DFT results

compound & system & method & minimum optical phonon frequency ω$_{min}$ at the Γ point (imaginary modes negative) [1/cm] \\
\hline
1T-HfS$_2$ & +2.25% shear strain between [1-100] and [11-20] & optB88-vdW & 133.3 \\